Calculated properties

DFT-HSE06 predicts that a wurtzite-derived beryllium silicon nitride(010) slab (14.4 Å film) has an average nearest-neighbour interatomic distance of 1.708 Å, a geometric slab thickness excluding atomic radii of 12.93 Å and a shortest interatomic distance of 1.614 Å.
DFT-r2SCAN predicts that a BiLa2S(11-20) slab (space group R-3m) (10.9 Å film) has an average nearest-neighbour interatomic distance of 2.981 Å, a geometric slab thickness excluding atomic radii of 9.431 Å and a shortest interatomic distance of 2.867 Å.
DFT-PBEsol gives a CuAuNi2(100) slab (space group I-4m2) (5.5 Å film) an average nearest-neighbour interatomic distance of 2.529 Å, a geometric slab thickness excluding atomic radii of 3.818 Å and a shortest interatomic distance of 2.504 Å.
DFT-HSE06 predicts that a PbK2SSe(010) slab (space group P21/m) (10.8 Å film) has an average nearest-neighbour interatomic distance of 2.815 Å, a geometric slab thickness excluding atomic radii of 10.06 Å and a shortest interatomic distance of 2.511 Å.
DFT-PBEsol gives a (0001)-oriented film of AgRu2Y4 (about 8 Å thick (on the ordered crystal's own axes), with La for the outermost Y) an average nearest-neighbour interatomic distance of 2.972 Å, a thickness excluding van der Waals radii of 6.310 Å and a substituent–host nearest-neighbor distance in the film of 3.051 Å.
DFT-r2SCAN predicts that an Al3V5(100) slab (space group I-4m2) (5.5 Å film) has an average nearest-neighbour interatomic distance of 2.570 Å, a geometric slab thickness excluding atomic radii of 3.921 Å and a shortest interatomic distance of 2.427 Å.
DFT-PBEsol predicts that a GaFe5V4(110) slab (space group P4/mmm) (6.0 Å film) has an average nearest-neighbour interatomic distance of 2.353 Å, a geometric slab thickness excluding atomic radii of 4.684 Å and a shortest interatomic distance of 2.276 Å.
DFT-r2SCAN gives a NiRb2S2(100) slab (space group Immm) (10.3 Å film) an average nearest-neighbour interatomic distance of 2.571 Å, a geometric slab thickness excluding atomic radii of 9.407 Å and a shortest interatomic distance of 2.034 Å.